Simulation summary

Within HSE06, vanadium on the Si site (site 1 of 2) in GeSi2N4 (Cc, No. 9) (1/8 substitution) (remark: doubtful) is found to have a theoretical widest gap near the Fermi level of 2.547 eV.
Within rev-vdW-DF2, a neutral V_W center in a sheet of WSSe (periodic cell with 36 atoms) (remark: doubtful) is found to have an ionization energy of 5.0 eV.
The (110) surface of TiTaRu2 (P4/mmm, No. 123) (film 4.3 angstroms in thickness) was studied in GGA-PBE (remark: doubtful: it includes the strain energy of another functional's geometry), where its surface energy equals 2.2 J/m².
Within GGA-PBEsol, TiNbGeSi3 (C2, No. 5) is found to have a lattice constant a of 4.828 Å, a lattice constant b of 8.335 Å, a lattice constant c of 4.954 Å, a density of 5.677 g/cm³, a mean distance to the nearest neighbour of 2.560 Å and a β of the conventional cell of 119.1 °.